Computed values

1. Pb₇S₃Se₄ in #12, substitutional P on the S site (site 1 of 2), on 1 of 9 sublattice sites: r2SCAN (remark: doubtful) substitution energy E_sub 2.0 eV
2. ZnHf₂C in #194, substitutional B on the C site, on 1 of 8 sublattice sites: vdW-DF-cx (remark: doubtful: it includes the strain energy of another functional's geometry) substitution energy E_sub 1.3 eV
3. Cd₂SeTe in #8, substitutional Al on the Cd site (site 3 of 4), on 1 of 16 sublattice sites: r2SCAN substitution energy E_sub 0.8 eV
4. GaCd₂AgS₂Se₂ in #8, substitutional Cl on the Se site (next to 3 Cd and 1 Ga), on 1 of 8 sublattice sites: r2SCAN+D3(BJ)-ATM (remark: doubtful: it includes the strain energy of another functional's geometry) substitution energy E_sub 0.0 eV
5. CdZn3S2Te2 in P-4m2, Cl substituting for S, 1 in 8: r2SCAN+SOC substitution energy E_sub 1.3 eV
6. CaAg2S2 in P-3m1, Hg substituting for Ag, 1 in 18: r2SCAN substitution energy E_sub 1.1 eV
7. MoBaO₄ in #15, substitutional As on the Mo site, on 1 of 4 sublattice sites: HSE06 (remark: doubtful: it includes the strain energy of another functional's geometry) substitution energy E_sub 5.4 eV
8. NiPd₃Si₄ in #6, substitutional Ge on the Si site (site 2 of 4), on 1 of 16 sublattice sites: HSE06 substitution energy E_sub 0.3 eV
9. CsCl-type InPd, substitutional Hf on the In site, on 1 of 16 sublattice sites: HSE06 substitution energy E_sub -0.4 eV
10. BaMgB2O5 in C2, La substituting for Ba, 1 in 6: PET-OMat-S (machine-learned potential) substitution energy E_sub -0.7 eV
11. Ga₇N₃As₄ in #146, substitutional P on the N site, on 1 of 6 sublattice sites: HSE06 substitution energy E_sub -0.6 eV
12. A15 Mo₃Si, substitutional Pd on the Si site, on 1 of 8 sublattice sites: r2SCAN substitution energy E_sub 1.5 eV
13. Ni₂Pt₃CoSi₆ in #99, substitutional Fe on the Ni site (site 1 of 2), on 1 of 8 sublattice sites: r2SCAN substitution energy E_sub 0.6 eV
14. Ti in P6/mmm, As substituting for Ti (11-fold site), 1 in 36: HSE06 (remark: doubtful: it includes the strain energy of another functional's geometry) substitution energy E_sub -1.4 eV
15. Hf2Ge in I4/mcm, Al substituting for Ge, 1 in 8: AM05 (remark: doubtful: it includes the strain energy of another functional's geometry) substitution energy E_sub 1.2 eV
16. AlN, substitutional Li on the Al site, on 1 of 36 sublattice sites: PBEsol substitution energy E_sub 5.9 eV